Calculated properties

Within WC, SnWS5 in C2 (+4.5% shear deformation between [010] and [100]) (remark: doubtful: the cells may differ in a second way, such as a distortion that only some of them made, so their differences needn't come from the stated change) is found to have a hole mass (harmonic mean over directions) of 0.922 m_e.
Within RPBE+D3, KInP2S7 in C2 ((010) biaxial strain, ε = +3%) is found to have a hole mass (harmonic mean over directions) of 1.290 m_e.
Within DFT (r2SCAN), ScYSi2O7 in C2 (remark: doubtful) is found to have a hole mass (harmonic mean over directions) of 2.329 m_e.
YSc2InN4 in R3m was studied in DFT-PBE, where its hole mass (harmonic mean over directions) equals 0.420 m_e.
Within DFT (r2SCAN), BaPbTi2O6 in P4/mmm (on the lattice of BaPbSn2O6) (remark: doubtful) is found to have a hole mass (harmonic mean over directions) of 1.591 m_e.
MgZn5O6 in P3m1 ((0001) biaxial strain, ε = -1%) was studied in DFT-PBEsol (remark: doubtful: the differences between the cells may be largely numerical noise or rounding), where its hole mass (harmonic mean over directions) equals 0.582 m_e.
CdZn2Te3 in P3m1 (uniaxial strain ε = -2% along [1-100]) was studied in PBEsol+D3, where its hole mass (harmonic mean over directions) equals 0.161 m_e.
Ag2Al2Se3Te in C2 was studied in DFT-PBE, where its hole mass (harmonic mean over directions) equals 0.312 m_e.